With DFT (r2SCAN), we obtain for W diffusing along the (20-21)[1-210] STGB of hcp Ru (remark: this method missed its lab check) a ΔE for moving the solute from its most stable bulk Ru site to the segregation site (negative = downhill) of -0.20 eV.
Calculations on P diffusion along the coincidence interface of Ru(0001) with N-terminated TiN(111) (coincidence-site match of 16:13 surface cells, θ = 13.9°, TiN strain 0.3%, 0.3%) with DFT (PBEsol) (remark: the same calculation in r2SCAN missed its lab check; an idealized interface) yield a ΔE for moving the solute from its most stable bulk Ru site to the segregation site (negative = downhill) of -0.51 eV.